First-principles data

ordered Rb0.5Li0.5MgI3 [P-31m, #162]
functional: r²SCAN+rVV10
shear modulus: 8 GPa
Young's modulus: 19 GPa

Sn2Pt9Ta [P63/mmc, #194]
functional: DFT-r2SCAN
volume: 16.1 Å³/atom

ZrS3 [P21/m, #11]
functional: r²SCAN+rVV10
density: 3.72 g/cm³
energy above competing phases: -92 meV/atom
cohesive energy: 5.24 eV/atom
measured: density = 3.82 g/cm³

SnCuY3S7 [P63, #173], (10-11) facet
functional: DFT-r2SCAN
remark: may be polar
surface energy: 0.67 J/m2

W3V2O14 [R-3m, #166]
functional: r²SCAN+U+rVV10
volume: 13.7 Å³/atom

Sn3Pt4La6 [I4/mcm, #140]
functional: DFT-r2SCAN
net moment: 0.00 μB/atom

Ga2Co3Ge [Pmma, #51], (001) facet, slab: large
functional: DFT-r2SCAN
adsorption energy of COOH by r2SCAN: -0.95 eV
adsorption energy of HCOO by r2SCAN: -1.55 eV
adsorption energy of COOH less that of HCOO by r2SCAN: 0.6 eV

ordered In0.25Al0.75S [P63/mmc, #194], missing S atom
functional: the study of a defect in HSE06 (with r²SCAN+rVV10's lattice and size correction)
defect's donor level by HSE06, below the conduction-band bottom: 2.00 eV
defect's acceptor level by HSE06, above the valence-band top: 1.85 eV
distance of the S vacancy's deepest level from a band edge, by HSE06: 0.29 eV

Hg3CdIn2O4(BO3)2 [Pbam]
functional: DFT-r2SCAN
density: 8.02 g/cm³
energy above competing phases: 55 meV/atom
cohesive energy: 4.16 eV/atom

PtMn2B2 [Cmmm, #65], nonmagnetic calculation
functional: DFT-r2SCAN
density: 11.52 g/cm³
cohesive energy: 5.03 eV/atom
states at Fermi level: 1.143 per eV per atom

LaAl2N3 [Cmc21]
functional: DFT-HSE06
computed least direct gap: 3.00 eV
computed band gap with spin-orbit coupling: 2.77 eV
density: 4.96 g/cm³
energy above competing phases: 44 meV/atom

wurtzite AlP [P63mc, #186]
functional: the study of doping limits (r²SCAN, against HSE06's band edges)
p-type doping limit above the valence-band top: -0.33 eV
n-type doping limit below the conduction-band bottom: -0.53 eV
higher doping limit: -0.33 eV